Simulation summary

1. monoclinic HfO₂ (space group P2₁/c), defect pair of Al replacing Hf and Ta replacing Hf (Al_{Hf}–Ta_{Hf}), charge +1, spin 1/2, about C1 symmetry, nucleus: O with 3 Hf at 2.03 to 2.16 Å, 2.76 Å from the atom with the most spin: r2SCAN on HSE06 geometries (remark: a lower, rearranged state exists; in a test radical the isotropic part was over 25% off the all-electron value) isotropic ¹⁷O hyperfine coupling a -11.1 MHz, axial ¹⁷O hyperfine coupling b (A∥ = a + 2b) -9.30 MHz
2. amorphous In-Ga oxide (In:Ga = 1:1), O atom (bonded to 2 In and 2 Ga at 1.88 to 2.43 Å), defect-free, quenched sample 6: HSE06 on r2SCAN geometries (remark: such values missed their lab check; a learned potential made the glass) quadrupole coupling C_Q of ¹⁷O -3.96 MHz
3. thermal Ni(OCH(CH₃)CH₂N(CH₃)₂)2/Si₂H₆ ALD process for NiSi on the mixed Ni/Si-terminated (010) face of NiSi, with lattice axes chosen so that b < a < c, doses: 10 Pa for 2 s then 100 Pa for 10 s, with 5 s purges, dmap: 1-dimethylamino-2-propoxide: a mean-field microkinetic model on optB88-vdW//rev-vdW-DF2 (worse than guessing on published processes) (remark: this model missed its lab check; growth from the precursor alone may be false; the precursor already loosens a ligand as it lands; the model has no sink for the precursor's carbon, so any that stays limits growth; saturation is unsure, as dense layers rebuild the surface; unlimited, CVD-like growth from an endless supply of gas, off the film's composition, with solid C favoured; the amount may depend on the film's assumed reach) net Ni growth per cycle (200 °C) 43 atoms/nm², net Si growth per cycle (200 °C) 87 atoms/nm², net Ni growth per cycle (300 °C) 56 atoms/nm², net Si growth per cycle (300 °C) 110 atoms/nm²
4. Rh (space group Fm3̄m), complex of off-centre F_Rh with one O interstitial, 108-site supercell, F–O distance 2.81 Å, no shared host neighbors, F coordinated by 3 Rh and O by 4 Rh: PBEsol on rescaled r2SCAN geometries (remark: not checked against measurements; may include binding to the vacancy beside F; the interaction reaches far, so further shells and periodic images may matter) binding energy (positive if they attract) 0.341 eV
5. rutile SnO₂, defect pair of Al replacing Sn and Al replacing Sn (Al_{Sn}–Al_{Sn}), charge 0, spin 1, about C1 symmetry, nucleus: Sn with 6 O at 2.05 to 2.21 Å, 2.21 Å from the atom with the most spin: PBEsol on HSE06 geometries (remark: not a gapped ground state in this method) net spin on the atom (in its Voronoi cell) -0.007 electrons
6. ferroelectric orthorhombic (Pca2_1) Hf₀.₅Zr₀.₅O₂ with 3.12% uncompensated oxygen vacancies (per O site), (001)-oriented film at -2% epitaxial strain, biaxial, one Hf₁₆Zr₁₆O₆₂ special quasirandom structure, uniform switching through the Pbcm phase, oxygen ions passing through the cation planes: DFT-LDA (remark: not checked against measurements) switching barrier 114.0 meV per formula unit, energy of the reversed state relative to the start, with the dopants left in place 2.1 meV per formula unit, spontaneous polarization (half the charge switched along c) 65.1 μC/cm²
7. Al2 Au1 (space group Fm3̄m), suspended (111)-oriented film, 3.12 nm in thickness,, atomic layers: 27, termination: Al on Au (both surfaces), as-cut outer layer spacing: 0.87 Å: PBEsol + non-self-consistent spin-orbit coupling on rescaled r2SCAN geometries density of states at the Fermi level 0.454 states/(eV atom)
8. Y_i in a-Si:H ([H] = 10 at.%), energetically preferred site of each cell, arithmetic mean over cells: r2SCAN meta-GGA (remark: not checked against measurements; a learned potential made the glass; charge or spin leaves the guest in some cells) transition level above valence band (+2/+1) 0.31 eV, transition level above valence band (+1/0) 0.80 eV